Simulation summary

Compound, Space group, System, Method, Remark, Result
HMgOF, No. 31, -, hybrid DFT (HSE06), doubtful, hole mass (harmonic mean over directions) 1.653 m_e
ZrSnSe4, No. 11, "2D sheet, 2-layer", optB86b-vdW, -, electron affinity 5.4 eV